Computed values

crystal & symmetry & functional & remark & heat of formation [eV per atom] \\
\hline
Ti2Ru3Al & Cmmm & SevenNet-l3i5 (machine-learned potential) & - & -0.81 \\
InAl4As2Sb3 & Cm & rev-vdW-DF2 & doubtful: it includes the strain energy of another functional's geometry & -0.24 \\
Zr2TiNiSi4 & Pm & PET-OMat-S (machine-learned potential) & - & -0.62 \\
Ti3RuAl2 & P4/mmm & HSE06 & - & -0.50 \\
CaAuLiGe2 & I-4m2 & HSE06 & - & -0.52 \\
Ag2ZnF4 & I-4 & PBEsol & - & -1.34 \\
Ti3Si4C7 & R3m & optB88-vdW & doubtful: it includes the strain energy of another functional's geometry & -0.24 \\
YNiHgGe2 & I-4m2 & optB86b-vdW & - & -0.32 \\
Y2ZrN3 & P-3m1 & r2SCAN+D3(BJ) & - & -2.06 \\
AuCu2PSe4 & I-42m & vdW-DF-cx & - & 0.09 \\
MnNiPdSe6 & P312 & HSE06 & not the ground state; doubtful: it includes the strain energy of another functional's geometry & -0.36 \\
BaPdGeSi2 & I4mm & PET-OMAD-S (machine-learned potential) & - & -0.59 \\